DFT results

We ran r2SCAN linear response, mean field on Cl5 Mn1 Rb2 [P4/mmm, no. 123] and found that its Néel temperature in the mean-field approximation (linear response) is 251 K.
We ran a learned potential, which relaxed it where DFT didn't on Mn2 O4 Sr1 [Ama2, no. 40] and found that its MLIP-optimized volume is 11.62 Å3/atom, its formation energy from geometry optimization with a machine learning interatomic potential alone is -2.403 eV/atom and its MLIP E_hull (MLIP-relaxed structure) is 34 meV/atom.
We ran r²SCAN on Mn1 O6 Ru1 Sr2 [I4/m, no. 87] and found that its density ρ is 5.99 g/cc, its energy above the convex hull of competing phases is 12 meV/atom, its cohesive energy is 5.35 eV/atom and its electronic density of states at the Fermi level N(E_F) is 0.09 per eV per atom.
We ran GGA-PBE on CoAl [P213] and found that its formation enthalpy is -0.42 eV/atom. Experimentally, CoAl (ξ) has a formation enthalpy of -110 kJ/mol, or -0.572 eV/atom.
We ran rev-vdW-DF2 on Na2 Pd1 S2 [Cmc21, no. 36] and found that its density ρ is 3.61 g/cc and its energy above the convex hull of competing phases is -23 meV/atom.
We ran HSE on CsLu2BiO6 [C2/m] and found that its calculated minimum direct band gap is 3.65 eV.
We ran r²SCAN on Nd1 Si2 Zn2 [I4/mmm, no. 139] (remark: 4f moments left out) and found that its net magnetic moment μ is 0.00 μ_B/atom.
We ran DD-r2SCANH with spin-orbit coupling on Cl6 Cs2 Ni1 [Fm-3m, no. 225] and found that its DD-r2SCANH minimum direct gap minus fundamental gap is 0.04 eV.
When Au4 Cs3 Na1 [I-43m, no. 217] is calculated with r²SCAN, the formation enthalpy is -0.25 eV/atom.
When H3 Mn1 Rh1 [R-3c, no. 167] is calculated with r²SCAN, the formation enthalpy is -0.15 eV/atom.
When C1 Cl2 Eu2 N2 [C2/m, no. 12] is calculated with GGA-PBE, the calculated minimum direct band gap is 0.93 eV.
When Mo1 O6 Ra2 Sr1 [I4/m, no. 87] (compare: mixture) is calculated with GGA-PBEsol, the volume calculated with the PBEsol functional is 15.94 Å3/atom and the energy of formation ΔE_f (GGA-PBEsol) is -2.653 eV/atom.
When Be2 Co2 Zr1 [I4/mmm, no. 139] is calculated with r²SCAN, the formation enthalpy is -0.18 eV/atom.
When Co4 Ge7 Lu1 [P-43m, no. 215] is calculated with r²SCAN, the formation enthalpy is -0.09 eV/atom.
When Pb2TiTcO6 [Amm2] is calculated with r2SCAN+U, the net magnetic moment μ is 0.00 μ_B/atom.
We ran GGA-PBE on LiNiVO4 [Imma] and found that its formation enthalpy is -1.90 eV/atom.